According to r2SCAN meta-GGA, the (10-10) hexagonal intermetallic La5Sn3 surface in P63/mcm (terminated by Sn over La) has a moment within spheres of topmost atoms (La) of 0.34 μB.
At the r2SCAN meta-GGA level, the (101) surface of CaRh2P2 in I4/mmm (ending in P over Rh) shows a surface energy of 0.98 J/m².
At the r2SCAN meta-GGA level, the (101) facet of tetragonal hafnium nickel phosphide (Hf4NiP) in P4/mcc (terminated by 2 Hf over NiP) shows a tensile surface stress averaged over directions of 2.4 N/m.
According to r2SCAN with HSE06 band edges, N on Sb's site in ZrRhSb in F-43m (in the growth that favours it most) has a formation energy with Fermi level at valence band top (charge +2) of 6.26 eV, a formation energy with Fermi level at valence band top (charge +1) of 5.96 eV, a formation energy with Fermi level at valence band top (charge 0) of 5.92 eV, a formation energy with Fermi level at valence band top (charge -1) of 6.49 eV, a formation energy with Fermi level at valence band top (charge -2) of 7.28 eV and a formation energy with Fermi level at valence band top (charge -3) of 8.32 eV.
According to r2SCAN meta-GGA, the (10-14) rhombohedral DyZnPO surface in R-3m (terminated by ZnO over P, from the bulk band edges) (remark: 4f levels left out) has an ionization potential of 4.28 eV.
According to HSE06 hybrid DFT, a random alloy of Sr2.667Ca0.333SiO in Pnma has a theoretical band gap with spin-orbit coupling of 0.67 eV and a theoretical gap bowing of 0.20 eV.
At the r2SCAN meta-GGA level, a self-localized electron in orthorhombic InSiP3 in Pnma (remark: no self-trapped carrier was found) shows a trapping energy of 0.00 eV.
According to HSE06 hybrid DFT, the (110) facet of orthorhombic zinc beryllium selenide (ZnBeSe2) in Pna21 (terminated by Zn over Se, from the bulk band edges) has an electron affinity of 2.69 eV.
According to r2SCAN meta-GGA, Mn diffusing interstitially in rhombohedral LaAlO3 (q = 0, unpaired electrons: 1) has a migration barrier (along [1 2 -1]) of 2.15 eV and a upper bound on the migration barrier (in all three dimensions) of 2.26 eV.
According to r2SCAN meta-GGA, a neutral vacant Y site in orthorhombic lanthanum yttrium oxide (LaY7O12) in I212121 (site 4a at 0.78 0 0.25, Y-rich) has a formation energy of 13.31 eV.
According to r2SCAN+U, a random alloy of Ni2Si0.375Ge0.625O4 in Fd-3m has a mean sizes of spin moments in atomic spheres (Ni) of 1.70 μB and a mean sizes of spin moments in atomic spheres (O) of 0.07 μB.
According to HSE06 hybrid DFT, the random-alloy phase of MgSi0.375Ge0.625P2 in I-42d has a theoretical band gap of 2.05 eV.
According to HSE06 hybrid DFT, the (311) facet of cubic lead tin telluride (Pb7SnTe8) in Fm-3m (terminated by half a layer of Pb over half a layer of Te, PbSn (out of Pb3Sn) and 4 Te, from the bulk band edges) has an ionization potential of 4.16 eV.
According to r2SCAN meta-GGA, the (0001) facet of rhombohedral gallium aluminum oxide (GaAl3O6) in R-3 (terminated by Ga over 3 O, from the bulk band edges) has an ionization potential of 6.57 eV.
At the r2SCAN meta-GGA level, the (10-11) hexagonal intermetallic ThFe5 surface in P6/mmm (terminated by half a layer of Fe over Fe and ThFe2) shows an outer atoms move out from slab middle (Fe) of -0.20 Å.
According to r2SCAN with HSE06 band edges, N substituting for O in orthorhombic SiO2 in C2221 (site 4b at 0 0.15 0.25) has a transition level above valence band (+1/0) of 1.34 eV, a transition level below conduction band (+1/0) of 6.15 eV, a transition level above valence band (0/-1) of 3.72 eV and a transition level below conduction band (0/-1) of 3.77 eV.
According to r2SCAN with HSE06 band edges, La substituting for Ba in dolomite-type BaTi(BO3)2 (remark: further charges may be stable; The perfect crystal gains by a distortion that a defect or a carrier set off in another calculation, so it is probably unstable at 0 K, and these numbers are for the undistorted form) has a unpaired electrons (charge +1) of 0.00 and a unpaired electrons (charge 0) of 1.
According to r2SCAN meta-GGA, the (001) surface of Ca3Al2P4 in C2/c (ending in half a plane of Ca over Al, from the bulk band edges) has an ionization potential of 3.87 eV.
At the r2SCAN meta-GGA level, the (100) cubic intermetallic ZrRuIrGa surface in F-43m (terminated by half a layer of RuIr over ZrGa) shows a work function of 3.69 eV.
At the DD-RSH-CAM level, interstitial Be in CdBeTe2 in I-42d (remark: further charges may be stable) shows a transition level above valence band (-2/-3) of 2.95 eV and a transition level below conduction band (-2/-3) of 0.06 eV.
At the r2SCAN+rVV10 with HSE06 band edges level, Mg vacancy in AgMg2InSe4 in I-42m (remark: further charges may be stable) shows a transition level above valence band (-1/-2) of 1.28 eV and a transition level below conduction band (-1/-2) of 0.93 eV.
At the r2SCAN meta-GGA level, a self-localized electron in cubic cadmium zinc sulfide (CdZn3S4) in P-43m (remark: no self-trapped carrier was found) shows a trapping energy of 0.00 eV.
At the HSE06 hybrid DFT level, the (010) orthorhombic SmBS3 surface in Pna21 (terminated by S over S, from the bulk band edges) (remark: 4f levels left out) shows an electron affinity of 3.54 eV.
According to r2SCAN meta-GGA, the complex formed by Ta substituting for Hf and C substituting for O in monoclinic HfO2 in P21/c has a lowest energy found relative to the nearest pair (charge -1, 3.84 Å apart) of 0.90 eV, a lowest energy found relative to the nearest pair (charge -1, 4.02 Å apart) of 0.91 eV, a lowest energy found relative to the nearest pair (charge -1, 4.24 Å apart) of 0.92 eV, a lowest energy found relative to the nearest pair (charge -1, 4.36 Å apart) of 0.95 eV, a lowest energy found relative to the nearest pair (charge -1, 4.45 Å apart) of 0.90 eV and a lowest energy found relative to the nearest pair (charge -1, 4.49 Å apart) of 0.78 eV.
According to r2SCAN meta-GGA, the (100) orthorhombic KLi2BO3 surface in Pnma (terminated by K over O) has a surface energy of 0.63 J/m².
According to r2SCAN meta-GGA, the (110) surface of Ca3CuIrO6 in C2/c (ending in CaO over O, from the bulk band edges) has an electron affinity of 3.49 eV.
According to r2SCAN meta-GGA, the (001) surface of MnFeAl2 in I4/mmm (ending in MnFe over 2 Al and, on the other side, ending in 2 Al over MnFe) has a mean surface energy of 2.20 J/m² and a mean tensile surface stress averaged over directions of 0.2 N/m.
According to r2SCAN meta-GGA, the (101) surface of Zr2Pt2GaBi in I-42d (ending in half a plane of Pt over ZrBi) has a filled surface states above valence top of 0.26 eV, an empty surface states below conduction bottom of 0.59 eV and a tensile surface stress averaged over directions of 1.9 N/m.
At the r2SCAN with HSE06 band edges level, Al on Ti's site in ZrTiO4 in P2/c shows an emission width at 300 K (electron capture at charge 0) of 0.66 eV.
According to HSE06 hybrid DFT, a Hg antisite on the Mg site in orthorhombic magnesium mercury sulfide (MgHg2S3) in Imm2 (remark: further charges may be stable) has a transition level above valence band (+2/0) of 0.16 eV and a transition level below conduction band (+2/0) of 1.37 eV.
According to r2SCAN meta-GGA, the complex formed by Re substituting for W and N substituting for S in tungstenite (WS2) in P63/mmc has a lowest energy found relative to the nearest pair (charge 0, 3.96 Å apart) of 0.03 eV, a lowest energy found relative to the nearest pair (charge 0, 4.6 Å apart) of 0.26 eV and a lowest energy found relative to the nearest pair (charge 0, 5.06 Å apart) of 0.00 eV.
At the r2SCAN+U level, a random alloy of Y0.75Gd0.25TiO3 in Pnma shows a volume of 11.7 Å³ per atom.